First-principles data

Q: What does PBEsol+D3(BJ) give for ordered KCl$_{0.5}$I$_{0.25}$Br$_{0.25}$ in P2/m (1/1 superlattice)?
A: The electron band mass is 0.38 m_0.

Task: estimate the GGA-PBEsol result for RbAgY$_2$F$_8$ in P2/m (1/1 superlattice).
Answer: electron band mass 0.65 m_0

Q: What does GLLB-SC give for ordered Al$_{0.5}$Ga$_{0.5}$P$_{0.5}$As$_{0.5}$ in Pmm2 (1/1 superlattice)?
A: The electron band mass is 0.33 m_0.

Task: estimate the GGA-PBEsol result for WTeO$_6$ in R32 (2/2 superlattice).
Answer: electron band mass 0.48 m_0

Task: estimate the LDA result for Sn4TeSeS6 in C2 (1 + 1 superlattice).
Answer: electron band mass 0.32 m_0

Task: estimate the GGA-PBE result for ScNbO4 in Cmmm.
Answer: electron band mass 0.86 m_0

Task: estimate the GGA-PBE result for Mg$_2$TlInH$_6$ in P4/mmm (2/2 superlattice) (remark: doubtful: the gap is so narrow that the bands may be inverted).
Answer: electron band mass 0.25 m_0

Task: estimate the GGA-PBEsol result for hexagonal InGaO$_3$ in P6$_3$/mmc.
Answer: electron band mass 0.19 m_0

Q: What does GGA-PBEsol give for Zr2GeSiO8 in Pm?
A: The electron band mass is 0.52 m_0.

Task: estimate the LAK result for SiC in P-6m2.
Answer: electron band mass 0.41 m_0
In experiments on SiC (α, wurtzite, P63mc), the electron mass is 0.6 m_e.

Q: What does r²SCAN give for ordered Al$_{0.5}$In$_{0.5}$N in Cm?
A: The electron band mass is 0.18 m_0.

Q: What does PBE+D3(BJ) give for SrCaNCl in R3m?
A: The electron band mass is 0.64 m_0.